[r2SCAN+rVV10] YAlSe3 (Ama2): Y 4d orbital occupancy per atom = 1.7, Al 3p orbital occupancy per atom = 1.6, Se 4p orbital occupancy per atom = 4.7, centre of gravity of the occupied Se 4p states with respect to the top of the valence band = -1.79 eV
[DFT-r2SCAN] rhombohedral Co8CrHf3 (R3m, rhombohedral): Hf 5d orbital occupancy per atom = 3.2, hafnium 5d band centre (filled states only, Fermi level at zero) = -2.74 eV, Cr 3d orbital occupancy per atom = 5.1, chromium 3d band centre (filled states only, Fermi level at zero) = -1.59 eV, Co 3d orbital occupancy per atom = 7.8, cobalt 3d band centre (filled states only, Fermi level at zero) = -2.54 eV